Simulation summary

Be-doped InP (F-43m, 3.1×10²⁰ cm⁻³, 1.56% of In sites substituted), periodic dopant array, charge state q = 0, cell fixed to the undoped r2SCAN+rVV10 lattice, no SOC; r2SCAN (remark: the same calculation in HSE06 missed its lab check); doping-induced increase in optical bandgap: 0.215 eV; hole Drude effective mass: 0.505 m₀; ωp (unscreened): 0.915 eV
GaAs (F-43m) with Mg on 3.12% of the Ga sites (6.9×10²⁰ cm⁻³), periodic array of neutral dopants, at the undoped r2SCAN lattice, no spin-orbit coupling; TASK on r2SCAN geometries (remark: the same calculation in HSE06 missed its lab check); Burstein–Moss shift of the undoped host at the same hole concentration in the rigid-band approximation: 0.421 eV; optical mass m_opt of the pristine host in the rigid-band approximation (RBA) at equivalent hole doping: 0.400 m₀; rigid-band unscreened plasma energy of the pristine host at equal hole density: 1.54 eV
Se-doped InAs (F-43m, 2.8×10²⁰ cm⁻³, 1.56% of As sites substituted), periodic dopant array, charge state q = 0, cell fixed to the undoped r2SCAN+rVV10 lattice, no SOC; LAK on r2SCAN geometries (remark: the same calculation in HSE06 missed its lab check); Burstein–Moss shift ΔEBM (undoped host, rigid bands, same electron concentration): 1.153 eV; optical mass m_opt of the unperturbed host bands filled to the same electron concentration: 0.242 m₀; rigid-band unscreened plasma energy of the pristine host at equal electron density: 1.26 eV
bulk Ge (Fd-3m) containing B_Ge defects at a site fraction of 0.463% (2.0×10²⁰ cm⁻³), periodically repeated neutral dopants, lattice constants fixed at the undoped r2SCAN values, no SOC, L-point conduction band edge; LAK on r2SCAN geometries (remark: the same calculation in HSE06 missed its lab check); Burstein–Moss shift of the undoped host at the same hole concentration in the rigid-band approximation: 0.282 eV; optical mass m_opt of the pristine host in the rigid-band approximation (RBA) at equivalent hole doping: 0.268 m₀; rigid-band unscreened plasma energy of the pristine host at equal hole density: 1.02 eV
In2O3 (Ia-3) with Hf on 3.12% of the In sites (9.5×10²⁰ cm⁻³), periodic array of neutral dopants, site beside 6 O, at the undoped r2SCAN lattice, site symmetry 2, no spin-orbit coupling; LAK on r2SCAN geometries (remark: the same calculation in HSE06 missed its lab check; another form is close in energy, and other methods may prefer it); Burstein–Moss shift ΔEBM (undoped host, rigid bands, same electron concentration): 1.184 eV; optical mass m_opt of the unperturbed host bands filled to the same electron concentration: 0.392 m₀; rigid-band unscreened plasma energy of the pristine host at equal electron density: 1.83 eV
R3m-phase InGaZnO4 doped on the Ga site at Sn/(Sn + Ga) = 11.1 at.% (1.4×10²¹ Sn atoms/cm³), crystal with separate Ga and Zn layers, neutral dopants in a periodic supercell, undoped r2SCAN lattice parameters, without SOC; LAK on r2SCAN geometries (remark: the same calculation in HSE06 missed its lab check); Burstein–Moss shift ΔEBM (undoped host, rigid bands, same electron concentration): 1.323 eV; optical mass m_opt of the unperturbed host bands filled to the same electron concentration: 0.466 m₀; rigid-band unscreened plasma energy of the pristine host at equal electron density: 2.01 eV
GaAs (F-43m) with Cd on 6.25% of the Ga sites (1.4×10²¹ cm⁻³), periodic array of neutral dopants, at the undoped r2SCAN lattice, no spin-orbit coupling; LAK on r2SCAN geometries (remark: the same calculation in HSE06 missed its lab check); doping-induced increase in optical bandgap: 0.514 eV; hole Drude effective mass: 0.474 m₀; ωp (unscreened): 2.00 eV
InAs (F-43m) with Si on 1.56% of the As sites (2.8×10²⁰ cm⁻³), periodic array of neutral dopants, at the undoped r2SCAN+rVV10 lattice, no spin-orbit coupling; r2SCAN (remark: the same calculation in HSE06 missed its lab check); doping-induced increase in optical bandgap: 0.234 eV; hole Drude effective mass: 0.483 m₀; ωp (unscreened): 0.890 eV